Computed values

We ran r2SCAN meta-GGA on O-vacancy defect near the interface of an amorphous Al2O3 film on amorphous InGaZn4O7 (3.8 Å deep in the a-InGaZn4O7 layer measured from interface 2, bonded to 1 Ga, 1 In and 1 Zn) (remark: one site in one model; the glass itself may hold the carrier; the defect moves or rebonds away from this site; a nearby site is lower; a lower state of another sort isn't counted; not converged with the cell's size; a lower structure may be missing; the same calculation in HSE06 missed its lab check) and found that its Fermi level above the amorphous InGaZn4O7 VBM at which charge states +2 and 0 have equal formation energy is 0.77 eV. When V_Zn–2H near the a-HfO2/a-InGaZn4O7 interface (distance from interface 1 into the amorphous InGaZn4O7: 2.2 Å) is calculated with TASK (remark: one site in one model; a metastable level in HSE06; the glass itself may hold the carrier; the passivant doesn't stay bonded at the defect; the defect moves or rebonds away from this site; includes a wider rearrangement of the stack; the same calculation in HSE06 missed its lab check), the Fermi level above the amorphous InGaZn4O7 VBM at which charge states +3 and +2 have equal formation energy is 0.61 eV and the Fermi level above the amorphous InGaZn4O7 VBM at which charge states +2 and 0 have equal formation energy is 0.26 eV.